First-principles data

diamond cubic Si [Fd-3m], interstitial Zr, charge +2, spin 1, about C3v symmetry, nucleus: Si with 4 Si at 2.32 to 2.46 Å and 1 Zr at 2.57 Å, 2.57 Å from the atom with the most spin
functional: DD-PBE0 on HSE06 geometries
atomic spin population (Voronoi partitioning): 0.074 electrons